First-principles data

## amorphous InGaZnO4 (cooled at 3 K/ps), H atom (neighbours Ga at 1.68 Å (which has 4 O), Ga at 1.93 Å (3 O); nearest O at 2.58 and 2.60 Å) at an O vacancy holding one H (charge 0; as H on metal; the missing O was bonded to 3 Ga; nearest metals Ga at 1.7 Å, Ga at 1.9 Å, Ga at 2.2 Å, Ga at 3.0 Å and Zn at 3.4 Å)
LAK on r²SCAN geometries results
remark: a learned potential made the glass; this form is never the stable one in HSE06
local s spin magnetization inside the PAW sphere: 0.037 electrons